| Compound | Space group | System | Theory | net magnetic moment μ [Bohr magnetons per atom] |
|---|---|---|---|---|
| NbMoTi2O8 | C222 | -4.5% biaxial strain in the (001) plane | DFT-LDA | 0.18 |
| Ni2Co3Mn3 | #71 | biaxially strained by +3% in the (100) plane | HSE06 hybrid DFT | 2.12 |